Task: estimate the DFT (PBEsol) result for aluminum cluster containing 6 atoms, supported on platinum(111) (lowest-energy structure found, unreacted with the surface) (remark: the same calculation in r2SCAN+rVV10 missed its lab check; a larger cell may hold a lower, longer shape; rests on an intact structure that is metastable against reacting with the surface).
Answer: E_4 + E_2 − E<sub>N</sub> (adsorbed clusters, N the total number of atoms) -0.36 eV

Q: What does rev-vdW-DF2 give for an ordered monolayer of the thiol C12H10S (R-SH → RS* + ½ H2, R = biphenyl-4-yl) on pristine (111) facet of Cu (3.64 molecules per square nanometre, with 1 in the computational cell) (remark: not checked against measurements; without the metal adatoms that real thiolates bind)?
A: The SAM formation energy per molecule vs the unfunctionalized surface and gas-phase precursor (negative if exothermic) is -1.74 eV and the SAM formation energy per area vs the unfunctionalized surface and gas-phase precursor (favorable when negative) is -6.3 eV/nm².

Q: What does harmonic transition-state theory on optB88-vdW//rev-vdW-DF2 give for the surface reaction CHCHCHCC* + O* ⟶ CCHCHCC* + OH* on the Mo(111) slab (remark: the same calculation in rev-vdW-DF2 missed its lab check on barriers)?
A: The common logarithm of the rate constant of the forward reaction in s⁻¹ per site, at 200 °C and unit coverages is 4.4, the common logarithm of the rate constant of the forward reaction in s⁻¹ per site, at 300 °C and unit coverages is 5.9, the common logarithm of the rate constant of the forward reaction in s⁻¹ per site, at 400 °C and unit coverages is 7.0 and the log10 of the reverse rate coefficient in s⁻¹ per surface site at 300 °C, for unit coverages of the reacting species is 11.0.

Q: What does HSE06 on r2SCAN+rVV10 geometries give for calcium-doped Hf<sub>0.5</sub>Zr<sub>0.5</sub>O<sub>2</sub> in the polar Pca2_1 phase, Ca on 3.12% of cation sites with compensating V_O on 1.56% of O sites (film orientation (001), biaxial strain +1%, one Zr<sub>16</sub>Hf<sub>15</sub>CaO<sub>63</sub> SQS, switching path: uniform, polar ↔ spacer layer swap)?
A: The calculated E<sub>gap</sub> (at the transition state) is 5.1 eV.

Task: estimate the r2SCAN+rVV10 result for benzotriazole adsorbed on Si(100)-(2×1), with one Cl on each dimer atom (molecular adsorption, coverage 0.85 nm⁻²) (remark: not checked against measurements).
Answer: adsorption energy, negative when adsorption is favourable -0.43 eV

Q: What does PBE0-D3(BJ)/SMD//B3LYP-D4 give for Ge-N scission by HCl at an oxidized Ge nitride surface (aqueous, cluster model Ge(OH)<sub>3</sub>-NH<sub>2</sub>) (3 extra explicit H2O, [preassociated etchant] = 1 M, associative mechanism) (remark: this method missed its lab check)?
A: The largest free energy barrier at 25 °C measured from the reactants or any preceding on- or off-pathway minimum is 37.6 kJ mol⁻¹ and the base-10 logarithm of the per-bond Eyring rate in s⁻¹ at 25 °C and a pre-associated etchant concentration of 1 mol L⁻¹ is 6.2.

Q: What does DFT (PBEsol) give for Ru(0001) with W in a quarter of its top layer (remark: the added element's arrangement is assumed)?
A: The E<sub>vac</sub> − E<sub>F</sub> is 5.2 eV.

Q: What does r2SCAN on r2SCAN+rVV10 geometries give for an O atom (bonded to C and Hf, and to Si of the surface) of intact adsorbed Hf(MeCp)2Me(OMe) on dried amorphous SiO2, with strained, exposed Si and 1.4 free OH per nm² (coverage 0.69 per nm²) (remark: one small patch, and a learned potential made the glass; the surface is metastable, as it has a lower form)?
A: The ground-state partial charge on O from Bader analysis is -1.36 e, the q<sub>Bader</sub>(O) with the core hole (hole charge included) is -0.80 e and the adsorbate's uptake of Bader electrons in response to core ionisation (overstates the charge transfer) is 0.15.

Task: estimate the r2SCAN+rVV10 result for a surface Ir atom (bonded to 9 Ir, and to S of the adsorbate; 0.1 Å above the adsorbate-free surface's top heavy atom) beside intact adsorbed EtSH on pristine iridium (111) substrate (adsorbate coverage of 0.98 per nm²).
Answer: minimum Ir–Ir bond length 2.73 Å, longest Ir–Ir bond length 2.77 Å and distance from surface Ir to the bonded S atom of the adsorbate 2.31 Å

Task: estimate the rev-vdW-DF2//r2SCAN+rVV10 result for the removal of one surface atom as InF3(g) on originally adsorbate-free bixbyite In<sub>2</sub>O<sub>3</sub>(111) following oxygen-to-fluorine exchange (10.1 O removed per nm², 2 F added per O removed) (cell area 1.78 nm²) (remark: not checked against measurements; a rebuilt layer, which a real surface needn't reach; an upper bound).
Answer: minimum removal energy over the sites sampled, any ligands coming from the surface 2.86 eV

Q: What does r2SCAN meta-GGA give for interstitial H in a stack of amorphous HfO2 between W(110) electrodes (1.6 Å from the electrode's outer plane at interface 1, 8.8×10¹³ per cm²) (remark: one site in one model)?
A: The Bader charge transfer from defect to electrode, in electrons gained by the electrode is -0.38, the H–W bond length, the shortest bond of the H atom is 1.78 Å and the hydrogen Bader charge is -0.47 e.

Task: estimate the harmonic transition-state theory on optB88-vdW//rev-vdW-DF2 result for the surface step TiBr<sub>4</sub>* + AlH<sub>2</sub>* → AlH<sub>2</sub>Br* + TiBr<sub>3</sub>* on the aluminum-terminated (110) face of Al<sub>3</sub>Ti (remark: the same calculation in rev-vdW-DF2 missed its lab check on barriers; the program warned about an electronic state).
Answer: common logarithm of the rate constant of the forward reaction in s⁻¹ per site, at 200 °C and unit coverages 10.5, common logarithm of the rate constant of the forward reaction in s⁻¹ per site, at 300 °C and unit coverages 10.9, common logarithm of the rate constant of the forward reaction in s⁻¹ per site, at 400 °C and unit coverages 11.1 and log10 of the reverse rate coefficient in s⁻¹ per surface site at 300 °C, for unit coverages of the reacting species 10.1

Q: What does ωB97M-V//ωB97X-D3(BJ) give for the gas-phase dissociative electron attachment e⁻ + GaH(OH)2 → GaH(OH)⁻ + OH (remark: not checked against measurements)?
A: The thermochemical reaction threshold ΔE(0 K) is 2.99 eV.

Q: What does PBE0-D3(BJ)/SMD//B3LYP-D4 give for the aqueous oxidation of the Si-Si bond of SiH2(OH)-SiH2BH3⁻ (a cluster model of boron-doped silicon) by peracetic acid (3 further explicit waters, etchant at 1 mol/L, multistep oxidation) (remark: this method missed its lab check)?
A: The ΔG‡(25 °C, largest rise from reactants or any earlier minimum) is 89.9 kJ mol⁻¹ and the log10 of the Eyring rate constant per bond (s⁻¹) at 25 °C and 1 M etchant is -2.9.

Task: estimate the r2SCAN+rVV10 result for (0001)-oriented wurtzite AlN between shorted (111)-oriented nickel electrodes (8 cation planes thick, fcc Ni strained to fit the film, abrupt single-domain model, at the interface that the polarization points away from) (remark: not checked against measurements).
Answer: film–electrode spacing, measured from the outermost cations to the first electrode plane 2.45 Å, buckling of the first electrode layer 0.14 Å, area-normalized Bader charge of the adjacent half-electrode 3.04 e/nm², mean magnetic moment in the electrode's first plane 0.76 μB, avg. Bader charge, outermost film N -2.09 e and furthest extent of the film's nitrogen beyond its last cation layer towards the electrode 0.62 Å

Q: What does RPBE-D3//r2SCAN+rVV10 give for HF adsorption on the bare tetragonal-phase SrTiO<sub>3</sub>(001) slab, SrO termination (coverage 0.83 per nm², reacted: split into F (on Sr) and H (on O), 1 F-H bond opened) (remark: not checked against measurements; the real surface's reconstruction is left out)?
A: The reactive adsorption energy E<sub>ads</sub> vs. gas-phase adsorbate (more negative = stronger binding) is -2.20 eV.